Computed values

ordered FeGa0.5Al0.5 (#139) was studied in r2SCAN, where its maximum integrated spin magnetization within an atomic sphere equals 2.47 Bohr magnetons.
Within r2SCAN, YScZn17 (#160) is found to have a Drude plasma frequency of 4.20 eV, a v_F,rms of 6.95 ×10⁵ m/s, a ρ_0 × λ of 20.2 ×10⁻¹⁶ Ω m², a smallest intraband plasma frequency of 4.16 eV, a highest plasma frequency ω_p in any direction of 4.30 eV and a resistivity scaling figure of merit ρλ for the best axis of 20.0 ×10⁻¹⁶ Ω m².